Computed values

## single Mg adatom on Si(100)-(2×1), with one OH and one H on each dimer, and every OH on the same side of the row
r²SCAN+rVV10 results
remark: this method missed its lab check on metal adatoms; the adatom is only metastable, as it can react with the surface; may depend on the cell and k-mesh
adsorption energy relative to the free atom (negative = bound): -0.883 eV

## one W atom adsorbed on the Cu(110) slab with an applied equibiaxial tensile strain of 1.5%
GGA-PBEsol results
remark: the same calculation in r2SCAN+rVV10 missed its lab check on metal adatoms; the adatom is metastable, as it's lower once it enters or rearranges the surface; functionals disagree on its spin
adsorption energy relative to the free atom (negative = bound): -4.853 eV

## a single Ge adatom on bare InAs(110)
r²SCAN+rVV10 results
remark: not checked against measurements
adsorption energy relative to the free atom (negative = bound): -2.539 eV

## single Mn adatom on monolayer WS₂
HSE06+D3(BJ)//r²SCAN+rVV10 results
remark: the same calculation in r2SCAN+rVV10 missed its lab check on metal adatoms; functionals disagree on its spin
adsorption energy relative to the free atom (negative = bound): -0.442 eV

## one adsorbed Cr atom on an Al(110) substrate
RPBE results
remark: the same calculation in r2SCAN+rVV10 missed its lab check on metal adatoms; the adatom is metastable, as it's lower once it enters or rearranges the surface
adsorption energy relative to the free atom (negative = bound): -2.658 eV

## one adsorbed Ag atom on an Zn(0001) substrate
r²SCAN+rVV10 results
remark: this method missed its lab check on metal adatoms
adsorption energy relative to the free atom (negative = bound): -1.738 eV

## a single Sb adatom on Nb(110)
GGA-PBEsol results
remark: not checked against measurements
adsorption energy relative to the free atom (negative = bound): -4.696 eV

## isolated Zn adatom on the bare TiC(100) surface
rev-vdW-DF2 results
remark: the same calculation in r2SCAN+rVV10 missed its lab check on metal adatoms
adsorption energy relative to the free atom (negative = bound): -0.345 eV

## one adsorbed Fe atom on an Hf(0001) substrate
r²SCAN+rVV10 results
remark: this method missed its lab check on metal adatoms; the adatom is metastable, as it's lower once it enters or rearranges the surface; functionals disagree on its spin; the slab's magnetism may be an artefact
adsorption energy relative to the free atom (negative = bound): -3.976 eV

## single Ni adatom on monolayer MoSe₂
r²SCAN+rVV10 results
remark: this method missed its lab check on metal adatoms
adsorption energy relative to the free atom (negative = bound): -2.840 eV

## a single Ag adatom on monolayer WSe2 under 3% of biaxial tension
rev-vdW-DF2 results
remark: the same calculation in r2SCAN+rVV10 missed its lab check on metal adatoms
adsorption energy relative to the free atom (negative = bound): -0.608 eV

## a single H adatom on monolayer MoTe2
HSE06+D3(BJ)//r²SCAN+rVV10 results
remark: not checked against measurements
adsorption energy relative to the free atom (negative = bound): -1.496 eV

## one adsorbed Ni atom on an Ta(100) substrate
r²SCAN+rVV10 results
remark: this method missed its lab check on metal adatoms
adsorption energy relative to the free atom (negative = bound): -5.166 eV

## isolated Os adatom on the bare MgO(100) surface
r²SCAN+rVV10 results
remark: this method missed its lab check on metal adatoms; functionals disagree on its spin
adsorption energy relative to the free atom (negative = bound): -1.901 eV

## vanadium adatom on iridium (111)
RPBE results
remark: the same calculation in r2SCAN+rVV10 missed its lab check on metal adatoms
adsorption energy relative to the free atom (negative = bound): -5.011 eV

## one adsorbed Zr atom on an Pt(111) substrate
GGA-PBEsol results
remark: the same calculation in r2SCAN+rVV10 missed its lab check on metal adatoms
adsorption energy relative to the free atom (negative = bound): -8.583 eV